Calculated properties

| crystal | space group | functional | enthalpy of mixing ΔH_mix from the F-43m end members CdTe and CdSe [meV/atom] |
|---|---|---|---|
| Cd2TeSe | P-4m2, No. 115 | r2SCAN meta-GGA | 14.64 |
| Cd4Te3Se | P-43m, No. 215 | DFT (PBE) | 9.748 |